| compound | symmetry | method | r2SCAN electron-phonon resistivity at 300 K in the lowest-resistivity direction [micro-ohm cm] | resistivity anisotropy ρ_max/ρ_min (r2SCAN) | phonon-limited resistivity at 77 K from the Ziman formula (r2SCAN) [micro-ohm cm] | r2SCAN relative temperature coefficient of the electron-phonon resistivity, d(ln ρ)/dT, at 300 K [% per K] | r2SCAN Drude scattering time τ at 300 K [fs] | Drude plasma frequency calculated with r2SCAN [eV] |
|---|---|---|---|---|---|---|---|---|
| YbNi2P2 | I4/mmm | r2SCAN | 7.61 | 1.85 | 1.42 | 0.38 | 25.3 | 4.20 |